First-principles data

PBE0@PBE gives the lithium tantalum niobium oxide Li$_{2}$TaNbO$_{6}$ in No. 148 a theoretical band gap of 5.40 eV.
DFT-LDA predicts that WSnSSe$_{3}$ in No. 156 has a theoretical band gap of 0.00 eV.